First-principles data

- Si dangling bond (backed by three C) with B in place of the Si near the interface of nitrided SiO2 on the polar faces of 4H-SiC, Si-face 4H-SiC(0001)/nitrided SiO2 interface 1, 0.7 Å on the 4H-SiC side: r2SCAN meta-GGA (remark: one site in one model; shallow levels aren't counted) thermodynamically stable charge state over the entire 4H-SiC band gap 0.00 e